Simulation summary

Compound & Case & Functional & Remark & ΔE_ads for the molecularly adsorbed state (negative = stable) [eV] \\
\hline
Ru (0001), bare & RuO4 adsorbed on a full inhibitor layer of butyltrihydroxysilane (bound by Si(nBu)(OH)3 → SiC4H11O3* + ½ H2; 5.1 per nm²), slab cell with a surface area of 1.57 nm² & optB88-vdW//r²SCAN+rVV10 & not checked against measurements; the adsorbed precursor is ionized, so this holds only at about one per cell & -0.94 \\